{"formula": "Au2 Mo1 Ta3", "sg": "Amm2", "xc": "PET-OMat-S (machine-learned potential)", "B0 [GPa]": 190}
{"formula": "Ca6 S1 Se3 Te2", "sg": "C2/m", "xc": "HSE", "calculated bandgap [eV]": 2.7}
{"formula": "PbZn3Se2Te2", "sg": "Amm2", "case": "on the lattice of PbCd3Se2Te2", "xc": "evGW0@r2SCAN", "calculated bandgap [eV]": 1.4}
{"formula": "AgCuHgSiTe4", "sg": "I-4", "xc": "GGA-PBEsol", "cell volume per atom [Å³/atom]": 29}